Computed values

Al4Si4AsP3 (Cm); r²SCAN; mean bond length at the P site for 4-fold coordination: 2.364 angstrom; mean bond length at the As site for 4-fold coordination: 2.429 angstrom